## clean (100) facet of TiN, ordered monolayer of the carboxylic acid C13H26O2 (R-COOH → RCOO* + ½ H2, R = dodecyl)
r2SCAN+rVV10 on rev-vdW-DF2 geometries results
remark: this kind of calculation missed its lab check
packing density with the lowest energy per molecule among 3.2, 3.74 and 4.48: 4.48 molecules/nm²

## unmodified HfO2(001) in the monoclinic phase, ordered monolayer of the phosphonic acid C11H25O4P (R-PO(OH)2 → RPO3H* + H*, R = 11-hydroxyundecyl, H* on a surface anion)
BEEF-vdW on rev-vdW-DF2 geometries results
remark: this kind of calculation missed its lab check; at one density or more, includes a rearrangement of the surface; at one density or more, protons moved, so the layer isn't quite the equation's product
grafting density that minimizes the energy per molecule (candidates 2.53 and 3.79): 2.53 molecules/nm²

## bare α-Al2O3(0001), ordered monolayer of the sulfonic acid C6H6O3S (R-SO3H → RSO3* + H*, R = phenyl, H* on a surface anion)
rev-vdW-DF2 results
remark: this kind of calculation missed its lab check; at one density or more, includes a rearrangement of the surface
packing density with the lowest energy per molecule among 2.56, 3.41 and 5.11: 2.56 molecules/nm²

## bare Cu2O(111), ordered monolayer of the sulfonic acid C10H5F17O3S (R-SO3H → RSO3* + H*, R = 1H,1H,2H,2H-perfluorodecyl, H* on a surface anion)
rev-vdW-DF2 results
remark: this kind of calculation missed its lab check; a non-stoichiometric surface may be more stable; at one density or more, includes a rearrangement of the surface
packing density with the lowest energy per molecule among 1.61, 2.15 and 3.23: 3.23 molecules/nm²

## bare W(110) substrate, ordered monolayer of the alkyne C6H10 (R-C≡CH → RCC* + ½ H2, R = butyl)
rev-vdW-DF2 results
remark: this kind of calculation missed its lab check
packing density with the lowest energy per molecule among 3.54, 4.04 and 4.72: 3.54 molecules/nm²

## bare Rh(111), ordered monolayer of the thiol C8H18S (R-SH → RS* + ½ H2, R = octyl)
rev-vdW-DF2 results
remark: this kind of calculation missed its lab check
packing density with the lowest energy per molecule among 4.02, 4.6 and 5.36: 4.02 molecules/nm²

## pristine (101) face of TiO2 in the anatase structure, ordered monolayer of the alcohol C8H18O (R-OH → RO* + H*, R = octyl, H* on a surface anion)
BEEF-vdW on rev-vdW-DF2 geometries results
remark: this kind of calculation missed its lab check; at one density or more, protons moved, so the layer isn't quite the equation's product
packing density with the lowest energy per molecule among 2.58, 3.45 and 5.17: 2.58 molecules/nm²

## bare Ta(110) substrate, ordered monolayer of the thiol C4H10S (R-SH → RS* + ½ H2, R = butyl)
optB88-vdW on rev-vdW-DF2 geometries results
remark: this kind of calculation missed its lab check
packing density with the lowest energy per molecule among 3.72, 4.35 and 5.21: 3.72 molecules/nm²

## bare Mo(110) substrate, ordered monolayer of the alkyne C14H26 (R-C≡CH → RCC* + ½ H2, R = dodecyl)
optB88-vdW on rev-vdW-DF2 geometries results
remark: this kind of calculation missed its lab check
packing density with the lowest energy per molecule among 3.58, 4.09 and 4.77: 3.58 molecules/nm²

## bare Cu(111) substrate, ordered monolayer of the thiol C12H10S (R-SH → RS* + ½ H2, R = biphenyl-4-yl)
r2SCAN+rVV10 on rev-vdW-DF2 geometries results
remark: this kind of calculation missed its lab check; without the metal adatoms that real thiolates bind
packing density with the lowest energy per molecule among 3.64, 4.55 and 5.21: 3.64 molecules/nm²

## bare Co(0001) substrate, ordered monolayer of the carboxylic acid C5H10O2 (R-COOH → RCOO* + ½ H2, R = butyl)
r2SCAN+rVV10 on rev-vdW-DF2 geometries results
remark: this kind of calculation missed its lab check
packing density with the lowest energy per molecule among 3.81, 4.76 and 5.44: 4.76 molecules/nm²

## bare Ru(0001) substrate, ordered monolayer of the thiol C6H6S (R-SH → RS* + ½ H2, R = phenyl)
optB88-vdW on rev-vdW-DF2 geometries results
remark: this kind of calculation missed its lab check
packing density with the lowest energy per molecule among 3.17, 3.97 and 4.54: 3.17 molecules/nm²

## unmodified WO3(001) in the monoclinic phase, ordered monolayer of the thiol C10H5F17S (R-SH → RS* + H*, R = 1H,1H,2H,2H-perfluorodecyl, H* on a surface anion)
BEEF-vdW on rev-vdW-DF2 geometries results
remark: this kind of calculation missed its lab check; at one density or more, protons moved, so the layer isn't quite the equation's product
grafting density that minimizes the energy per molecule (candidates 1.84 and 3.69): 3.69 molecules/nm²

## bare Au(111) substrate, ordered monolayer of the thiol C18H38S (R-SH → RS* + ½ H2, R = octadecyl)
rev-vdW-DF2 results
remark: this kind of calculation missed its lab check; without the metal adatoms that real thiolates bind; without the herringbone reconstruction
packing density with the lowest energy per molecule among 3.92, 4.58 and 5.49: 3.92 molecules/nm²

## α-quartz SiO2(0001) surface with a geminal silanol density of 9.7 nm⁻², ordered monolayer of the aminosilane C15H35NSi (O-H* + R-SiMe2(NMe2) → O-SiMe2R* + HNMe2, R = undecyl)
BEEF-vdW on rev-vdW-DF2 geometries results
remark: this kind of calculation missed its lab check
packing density with the lowest energy per molecule among 1.95, 2.44 and 3.25: 1.95 molecules/nm²

## H/Si(111) (1 ML, on-top sites), ordered monolayer of the alkene C10H20 (Si-H* + R-CH=CH2 → Si-CH2CH2R*, R = octyl)
optB88-vdW on rev-vdW-DF2 geometries results
remark: this kind of calculation missed its lab check
packing density with the lowest energy per molecule among 3.13, 3.91 and 5.21: 3.91 molecules/nm²

## unmodified ZrO2(-111) in the monoclinic phase, ordered monolayer of the thiol C6H6S (R-SH → RS* + H*, R = phenyl, H* on a surface anion)
r2SCAN+rVV10 on rev-vdW-DF2 geometries results
remark: this kind of calculation missed its lab check; at one density or more, protons moved, so the layer isn't quite the equation's product
grafting density that minimizes the energy per molecule (candidates 2.25 and 4.51): 2.25 molecules/nm²

## 4H-SiC(0001), with one OH on each top Si atom, ordered monolayer of the aminosilane C22H49NSi (O-H* + R-SiMe2(NMe2) → O-SiMe2R* + HNMe2, R = octadecyl)
optB88-vdW on rev-vdW-DF2 geometries results
remark: this kind of calculation missed its lab check; on the hexagonally stacked one of this polytype's two terraces
packing density with the lowest energy per molecule among 2.04, 2.44 and 3.05: 2.04 molecules/nm²